Formula  Symmetry  Functional  Calculated VBM–CBM gap [eV]
Cu$_5$Ge$_2$S$_7$  Cc  DFT-r2SCAN  0.0
Hg$_2$O$_4$N  P2$_1$/c  r2SCAN+rVV10  1.8
Hf6Zn6N  Fd-3m  DFT-r2SCAN  0.0
Al$_2$ZnSe$_3$S  P1  DFT-HSE06  3.4
Na3YbBr6  C2  DFT-HSE06  2.6
TiAlLa$_3$S$_7$  P6$_3$  DFT-HSE06  1.2
SbP$_5$  Cm  DFT-HSE06  1.0
Ba4Se2IBr  P2/m  DFT-HSE06  0.0
orthorhombic Ba₃F₁₀Th  No. 63  DFT-HSE06  8.8
P2H4I3  C2/c  r2SCAN+rVV10  0.0
Ni$_4$Cs$_7$F$_{15}$  P2$_1$/c  DFT-HSE06  6.2
MoSc$_2$C$_3$  Pbam  DFT-HSE06  0.0
Cu$_3$Ti$_2$Si  P6$_3$/mmc  DFT-r2SCAN  0.0
Li$_2$Ag$_4$P$_6$O$_{18}$·2H$_2$O  P$\bar{1}$  DFT-HSE06  4.3
RbHSO$_4$  P2$_1$/c  DFT-r2SCAN  6.3
AlSHSe  Cm  DFT-HSE06  3.1
BiAgSr  P6$_3$/mmc  DFT-HSE06  0.0
Sr2PuNbO6  C2/m  DFT-HSE06  1.7
Na2TlMnO4  P2/m  DFT-HSE06  2.0
SnF3  P42/mcm  DFT-HSE06  4.1
RhNiSe$_6$  P$\bar{1}$  DFT-HSE06  1.1
InHS  C2/m  DFT-HSE06  2.5
NaPb2BiCl8  P2/m  DFT-HSE06  3.8
RbAg$_3$CdC$_6$N$_6$  P312  DFT-HSE06  3.8